Calculated properties

IrFe$_3$Y$_4$Si$_4$ [No. 115] by r2SCAN => volume 18.3 Å³/atom